Computed values

Formula	Functional	Remark	Result
melt-quenched amorphous tantalum pentoxide	DFT-r2SCAN	a learned potential made the glass	ε(0) 22.5
amorphous As29In12Se59	r2SCAN+rVV10	a learned potential made the glass	mass per unit volume 4.794 g/cc; modulus of elasticity in tension 21.1 GPa; average atomic coordination 2.80; mean bond length ⟨d⟩ 2.535 Å; formation energy E_f -0.193 eV atom⁻¹